formula  system  functional  remark  result
glassy In2O3  In atom (bonded to 5 O; 3.09 Å from the defect) at interstitial H (charge -1; as H on metal; nearest metals In at 1.7 Å, In at 3.1 Å, In at 3.1 Å, In at 3.2 Å and In at 3.5 Å)  r2SCAN meta-GGA  not checked against measurements; a learned potential made the glass; usually not the lowest form at this charge; includes a lasting rearrangement of the glass; without the cell's charged background, about 0.2 eV higher per unit of positive charge; with the core hole its sign may differ  In 1s BE shift (initial state only) vs. mean In BE of the defect-free film -0.04 eV; In 1s binding energy shift in the initial-state approximation, relative to the same atom without the defect 0.04 eV
gas-phase dissociation Ta(CH2SiMe3)Cl4⁺ → TaCl4 + CH2SiMe3⁺ (rearranged)  -  ωB97M-V//ωB97X-D3(BJ)  not checked against measurements; the ion is at best metastable  reaction energy for dissociation at 0 K -0.23 eV
clean, dimerized Si0.5Ge0.5(100) with p(2x2) dimer buckling  C atom (bonded to F and 2 C; one of 2 alike) of intact adsorbed hexafluorobutadiene, coverage 0.82 per nm²  HSE06 ΔSCF on r²SCAN+rVV10 geometries  not checked against measurements; one random arrangement of the alloy; less sure, as electrons probably drifted into a level that the hole pulls down  C 1s ΔBE relative to C bonded to 2 C and F in the isolated gas-phase C4F6 molecule -2.35 eV
SiH2I2 adsorbed on the CH3O-precovered Si-terminated NbSi2(10-12) surface (7.8 CH3O/nm²)  1.53 nm² cell  RPBE//rev-vdW-DF2  the same calculation in rev-vdW-DF2 missed its lab check on clean surfaces; the surface itself rearranges; it may split as it lands; an adsorbate has partly split; an adsorbed state may be short-lived; it binds differently on the clean surface  adsorption energy difference from the bare surface (positive if weaker) 0.55 eV
tetragonal ZrO2 in P42/nmc with La at 3.12% and Sc at 3.12% of the cation sites and O vacancies at 1.56% of the O sites for charge neutrality  stress-free, one quasi-random Zr30LaScO63 cell  DFT-LDA  not checked against measurements  shortest lattice parameter of the pseudocubic cell 5.050 angstrom; pseudocubic lattice parameter b_pc, with a_pc ≤ b_pc ≤ c_pc 5.052 angstrom; largest pseudocubic lattice parameter 5.110 angstrom
amorphous In-Ga-Zn oxide (In:Ga:Zn = 3:2:1)  O atom (bonded to 1 In and 2 Ga; 2.77 Å from the defect) at an O vacancy (charge 0; the missing O was bonded to 2 In and 1 Ga; nearest metals In at 1.7 Å, In at 1.9 Å, Ga at 2.6 Å, Ga at 3.1 Å and Ga at 3.4 Å)  HSE06 on r²SCAN geometries  such values missed their lab check; a learned potential made the glass  ¹⁷O quadrupolar coupling constant C_Q 6.14 MHz
regular O atom near the interface of SiO2 on Si0.5Ge0.5(001) strained to Si  0.5 Å into the amorphous SiO2 from interface 1, total charge +1, reaction: H in a bond of the channel → H on the interface's O  r²SCAN + transition-state theory with a kT/h prefactor  one path at one site in one model; the reactants have a lower arrangement; not checked against measurements  log10 of the forward rate constant (s⁻¹) from the ZPE-corrected barrier at 125 °C -4.8; log10 of the forward rate constant (s⁻¹) from the ZPE-corrected barrier at 400 °C 2.7
amorphous In-Ga-Zn oxide (In:Ga:Zn = 1:3:6)  O atom (bonded to 2 Ga and 1 Zn at 1.85 to 2.10 Å), defect-free, quenched sample 8  r²SCAN with semicore states  such values missed their lab check; a learned potential made the glass; the sign means little, as η is near 1  ¹⁷O quadrupolar coupling constant C_Q 5.63 MHz
Ge(100)-2×1 surface saturated with H–Ge–Ge–SH dimers, all oriented the same way within a row  surface S atom (bonded to Ge, and to Zn of the adsorbate; 0.1 Å below the adsorbate-free surface's top heavy atom) beside the adsorbed product of the step S-H* + ZnEt2 → S-ZnEt* + C2H6, coverage 0.78 per nm²  r²SCAN ΔSCF on r²SCAN+rVV10 geometries  its lab check passed, but had no case like this; the product may have lower forms  E_B(S 2p3/2) (adsorbate-free surface E_vac = 0, calibrated to one experimental line) 166.03 eV
reaction CoH(PF3)4* + H* -> Co(PF3)4* + H2* on silicon-terminated CoSi2(111) precovered with 8.1 H/nm²  1.49 nm² cell  harmonic transition-state theory on r²SCAN+rVV10//rev-vdW-DF2  the same calculation in rev-vdW-DF2 missed its lab check on clean surfaces' barriers; the layer has a lower arrangement that the search missed; may be too fast, as any rise to the separated fragments isn't counted; further bonds break past the saddle  log10 of the forward reaction rate per site in s⁻¹ at unit coverages and 200 °C -1.8; log10 of the forward reaction rate per site in s⁻¹ at unit coverages and 300 °C 0.9; log10 of the forward reaction rate per site in s⁻¹ at unit coverages and 400 °C 2.9
amorphous SiOₓ with x = 1.5 (modelled as Si44O66)  reaction Si-O + H2 → Si-H + H-O of one molecule with one Si-O bond, at one 1.63 Å bond picked as typical, with the attacked Si bonded to 3 O and 1 Si, and the leaving O to 2 Si at an angle of 146° to the bond  transition-state theory on r²SCAN+rVV10  not checked against measurements; the glass is a bond-switching model; no tunnelling or back reaction  log10 prefactor (s⁻¹, incl. ZPE term, 900 °C) 9.8
monoclinic gallia  beryllium-for-gallium substitution, charge 0, spin 1/2, on the Ga site with 4 O at a mean 1.84 Å, about Cs symmetry, nucleus: Ga with 6 O at 1.92 to 2.09 Å, 2.09 Å from the atom with the most spin, mean of 2 alike  PBEsol on HSE06 geometries  the isotropic part lacks core polarization  ⁶⁹Ga isotropic hyperfine coupling -54.8 MHz; anisotropic part (A∥ − a_iso)/2 of the ⁶⁹Ga hyperfine interaction -0.91 MHz
Si on C's site near the interface of SiO2 on 4H-SiC(1-100)  5.6 Å into the 4H-SiC from interface 1, at a site bonded to 4 Si  r2SCAN meta-GGA  one site in one model; the same calculation in HSE06 missed its lab check  E(+1/0) − E_V in terms of the 4H-SiC valence band edge 0.17 eV
argutite (germanium oxide)  cadmium-for-germanium substitution, net spin 1 μB at charge -1 and 0 μB at charge -2  r2SCAN meta-GGA  this method missed its lab check  (-/2-) CTL above the VBM 0.91 eV; (-/2-) CTL below the CBM 1.59 eV
GaN:Be,Sn (8.33 and 8.33 cat%, respectively), layered hexagonal structure with the layers fixed flat  stress-free, one quasi-random Ga40Be4Sn4N48 cell  r²SCAN+rVV10  not checked against measurements  cell parameter a 3.285 angstrom; c-axis lattice parameter 4.801 angstrom
reaction RuO(a) → Ru(a) + O(a) on RuAl(110) with a mixed Al/Ru termination  -  r²SCAN+rVV10//rev-vdW-DF2  this method puts whole depositions too far uphill; the slab's lower magnetic state isn't used  energy of reaction with all species adsorbed separately -0.72 eV